gaseous SiF4, name: silicon tetrafluoride; G0W0@ωB97X-D3(BJ)//ωB97X-D3(BJ) (remark: not checked against measurements); vertical ionization energy from occupied level 4 (counted from the HOMO, degenerate levels as one): 21.4 eV; vertical ionization energy from occupied level 5 (counted from the HOMO, degenerate levels as one): 38.8 eV; vertical ionization energy from occupied level 6 (counted from the HOMO, degenerate levels as one): 39.7 eV